1. L12 TiPt3 (Pm-3m): optB88-vdW electronic density of states near the Fermi level (within about 0.4 eV) 0.806 states/eV per atom
2. ordered Cs₀.₅K₀.₅C (No. 62): HISS calculated E_gap 5.35 eV
3. BaCaGeS₄ (No. 11), bromine incorporated on the sulfur sublattice (site 1 of 3), 1 in 16: HISS calculated largest spacing between adjacent energy levels near the Fermi level 1.612 eV, calculated HOMO-LUMO energy gap ΔEHL 1.612 eV, total magnetization of the cell 1 μ_B, max. atomic spin moment ms 0.219 μ_B
4. W₃S₄Te₂ (No. 8), two-dimensional crystal, 1 layer: HSE06+D3(BJ) (remark: doubtful) electron affinity (EA) 2.99 eV
5. Zr₂TiO₆(101) surface (No. 136), 8.5 Å film: hybrid DFT (HSE06) E_surf 1.09 J m⁻²
6. BeAs₂(100) surface (No. 14), 8.4 Å film: optB86b-vdW calculated E_gap 1.01 eV
7. Ti₂GaN(112̄0) surface (No. 160), 7.4 Å film: DFT (r2SCAN) electron work function 3.25 eV
8. Pb₅HgTe₆ (No. 12): DFT (PBEsol) a 7.802 Å, b 13.51 Å, c-axis lattice parameter 7.830 Å
9. BaS3 (Aea2), Bi substituting for S (5-fold site), 1 in 24: DFT (r2SCAN) total magnetization of the cell 1 μ_B, max. atomic spin moment ms 0.216 μ_B
10. indium(III) oxide (In₂O₃) (No. 148), (112̄0) face, 5.5 Å film: hybrid DFT (HSE06) mean nearest-neighbour distance 2.063 Å, geometric slab thickness excluding atomic radii 4.374 Å, min. internuclear distance 2.002 Å
11. La5In2As (I4/mcm): DFT (PBEsol) electronic density of states near the Fermi level (within about 0.4 eV) 0.970 states/eV per atom
12. Ca₄Ag₃Ge (No. 166), neutral silver antisite on the germanium site, 32-atom cell: DFT (r2SCAN) average nearest-neighbor outward relaxation at the defect site 0.044 Å, largest displacement magnitude among host-lattice atoms 0.077 Å
13. C14 Mg₂Lu(101̄0) surface (No. 194), 5.1 Å film: DFT (r2SCAN) mean nearest-neighbour distance 3.046 Å, geometric slab thickness excluding atomic radii 3.818 Å, min. internuclear distance 2.866 Å
14. ZrRuNiIn(110) surface (No. 216), 6.7 Å film: BEEF-vdW (remark: doubtful: it includes the strain energy of another functional's geometry) E_surf 1.52 J m⁻²
15. Ba₅Ta₄O₁₅ (No. 164), rhenium incorporated on the tantalum sublattice (3-fold site), 1 in 4: DFT (PBEsol) (remark: doubtful: differences from other cells or methods may come from unequal k-meshes, smearings or other settings) max. atomic spin moment ms 0.719 μ_B
16. manganese aluminum (MnAl) (No. 221), palladium incorporated on the aluminum sublattice, 1 in 16: hybrid DFT (HSE06) electronic density of states near the Fermi level (within about 0.4 eV) 0.342 states/eV per atom, spin polarization near the Fermi level -50.14 %, total magnetization of the cell 59.22 μ_B, max. atomic spin moment ms 3.900 μ_B
17. HfZrCS (No. 164): DFT (PBEsol) electronic density of states near the Fermi level (within about 0.4 eV) 0.209 states/eV per atom
18. barium iridate (BaIrO₃) (No. 186): vdW-DF-cx calculated E_gap 0.00 eV [measured: BaIrO3 (9R, C2/m): optical gap 0.15 eV (single crystal, approximate, gap opening below the 180 K magnetic transition)]
19. Sc3HfCu2 (P4mm): hybrid DFT (HSE06) electronic density of states near the Fermi level (within about 0.2 eV) 0.743 states/eV per atom, spin polarization near the Fermi level 13.90 %, max. atomic spin moment ms 0.224 μ_B
20. ordered YP₀.₈Sb₀.₂ (No. 166), silicon incorporated on the phosphorus sublattice (site 1 of 2), 1 in 12: DFT (r2SCAN) energy of substitution 2.74 eV
21. Ba3P2O8 (R-3m), Sc substituting for Ba (6-fold site), 16.7% Sc: r2SCAN+D3(BJ)-ATM (remark: doubtful: the cells may differ in a second way, such as a distortion that only some of them made, so their differences needn't come from the stated change) calculated largest spacing between adjacent energy levels near the Fermi level 4.566 eV, calculated HOMO-LUMO energy gap ΔEHL 1.194 eV
22. Mg₄PtPdGe₂(112̄0) surface (No. 187), 8.8 Å film: optB88-vdW electronic density of states near the Fermi level (within about 0.2 eV) 0.226 states/eV per atom
23. YZrP₂ (No. 166): DFT (PBEsol) electronic density of states near the Fermi level (within about 0.2 eV) 0.381 states/eV per atom, average band velocity magnitude at EF 6.357 10⁵ m/s, Hill-averaged shear modulus GH 73.59 GPa, polycrystalline Young's modulus (Hill) 182.8 GPa, elastic constant C11 210.7 GPa, elastic constant C12 57.47 GPa
24. MnIr3 (P-6m2), (11-20) surface, 4.0 Å film: DFT (r2SCAN) electronic density of states near the Fermi level (within about 0.2 eV) 1.170 states/eV per atom, spin polarization near the Fermi level 14.46 %, max. atomic spin moment ms 3.119 μ_B